First-principles data

| formula | space group | system | theory | result |
|---|---|---|---|---|
| RhPb<sub>2</sub> intermetallic | No. 140 | (101) facet, 4.5 Å thin film | DFT (PBEsol) | average DOS within approximately ±0.2 eV of the Fermi level 0.843 states/eV per atom |
| MgBi intermetallic | - | (11-20)-oriented film, thickness ≈ 9 Å | DFT (PBEsol) | average DOS within approximately ±0.2 eV of the Fermi level 0.354 states/eV per atom |
| Mo | Im-3m | - | r2SCAN meta-GGA | average DOS within approximately ±0.2 eV of the Fermi level 0.565 states/eV per atom; average Fermi velocity 8.360 10⁵ m/s |
| cobalt nickel silicide (CoNiSi<sub>2</sub>) | No. 25 | - | DFT-LDA | average DOS within approximately ±0.2 eV of the Fermi level 0.483 states/eV per atom; average Fermi velocity 3.216 10⁵ m/s; maximum spin magnetic moment on a single atom 0.073 μ_B |
| orthorhombic CuSe<sub>2</sub> | - | - | DFT (PBE) | average DOS within approximately ±0.2 eV of the Fermi level 0.498 states/eV per atom |
| PdNi<sub>3</sub> intermetallic | - | (110)-oriented film, around 8 Å thick, {111} surface in the parent cubic setting, substitutional In on the outermost Pd sites | r2SCAN meta-GGA | average DOS within approximately ±0.2 eV of the Fermi level 0.934 states/eV per atom; spin polarization near the Fermi level -62.50 %; maximum spin magnetic moment on a single atom 0.809 μ_B |
| tantalum silicide (TaSi<sub>2</sub>) | No. 139 | - | DFT-LDA | average DOS within approximately ±0.2 eV of the Fermi level 0.287 states/eV per atom |
| lithium silver phosphide (Li<sub>2</sub>AgP) | No. 194 | - | PW91 | average DOS within approximately ±0.2 eV of the Fermi level 0.069 states/eV per atom |
| HfZrGe2 | Pmmn | (100) surface, 6.0 Å film | DFT (PBE) | average DOS within approximately ±0.2 eV of the Fermi level 0.756 states/eV per atom |
| (110) half-Heusler NiMnSb surface | - | 6.2 Å thin film | r2SCAN meta-GGA | average DOS within approximately ±0.2 eV of the Fermi level 0.295 states/eV per atom; spin polarization near the Fermi level 50.63 %; maximum spin magnetic moment on a single atom 4.034 μ_B |
| SnGe | P63/mmc | - | DFT-LDA | average DOS within approximately ±0.2 eV of the Fermi level 0.521 states/eV per atom; average Fermi velocity 9.766 10⁵ m/s |
| C49 HfSi<sub>2</sub> | - | - | vdW-DF | average DOS within approximately ±0.2 eV of the Fermi level 0.221 states/eV per atom |
| nickel silicide (NiSi<sub>2</sub>) | No. 225 | (110) facet, 17.3 Å thin film | DFT (PBEsol) | average DOS within approximately ±0.2 eV of the Fermi level 0.306 states/eV per atom |
| tungsten molybdenum silicide (W<sub>3</sub>MoSi<sub>8</sub>) | No. 71 | (010) facet, 7.8 Å thin film | DFT (PBEsol) | average DOS within approximately ±0.2 eV of the Fermi level 0.537 states/eV per atom |
| TaW<sub>2</sub> intermetallic | No. 69 | (001) facet, 13.5 Å thin film | DFT (PBEsol) | average DOS within approximately ±0.2 eV of the Fermi level 0.606 states/eV per atom |
| Ti<sub>2</sub>AgIn intermetallic | No. 99 | (110) facet, 9.3 Å thin film | revPBE | average DOS within approximately ±0.2 eV of the Fermi level 1.170 states/eV per atom |
| PtSeTe | No. 156 | atomically thin sheet, 2L | PBE+D3(BJ) | average DOS within approximately ±0.2 eV of the Fermi level 0.343 states/eV per atom |
| tantalum sulfide (TaS<sub>2</sub>) | No. 166 | atomically thin sheet, number of layers: 1 | optB88-vdW | average DOS within approximately ±0.2 eV of the Fermi level 0.538 states/eV per atom |
| α-Zr | P63/mmc | (10-10) surface, 11.0 Å film | DFT (PBE) | average DOS within approximately ±0.2 eV of the Fermi level 1.356 states/eV per atom |
| InZrCN | - | (110)-oriented film, about 9 Å thick, orientation given in the ordered crystal's axes, with gallium in place of the outermost indium | DFT (PBEsol) | average DOS within approximately ±0.2 eV of the Fermi level 0.257 states/eV per atom |
| (10-10) C14 YOs<sub>2</sub> surface | No. 194 | 4.5 Å thin film | vdW-DF | average DOS within approximately ±0.2 eV of the Fermi level 1.377 states/eV per atom |
| CoAuTl<sub>2</sub>Al<sub>2</sub> intermetallic | No. 166 | - | r2SCAN meta-GGA | average DOS within approximately ±0.2 eV of the Fermi level 0.542 states/eV per atom |
| CoAg | R-3m | (11-20) surface, 5.3 Å film | DFT (PBE) | average DOS within approximately ±0.2 eV of the Fermi level 1.141 states/eV per atom; spin polarization near the Fermi level -70.44 %; maximum spin magnetic moment on a single atom 1.933 μ_B |
| HfZrAl<sub>6</sub> intermetallic | No. 107 | - | DFT (PBEsol) | average DOS within approximately ±0.2 eV of the Fermi level 0.282 states/eV per atom |